Simulation summary

AgBi2NiZn (space group P1) by r2SCAN+rVV10 -> volume per atom 22.8 Å³ per atom
C4CoCuN4S4 (space group P2/m) by r2SCAN+rVV10 -> ρ_calc 2.69 g/cm³, energy relative to competing phases 358 meV atom⁻¹, cohesive energy (E_coh) 4.91 eV per atom